Calculated properties

* IrRu4 (space group Cm), +1.5% uniaxial strain along [010]: PBE density of states within about 0.2 eV of the Fermi level 0.789 states/eV per atom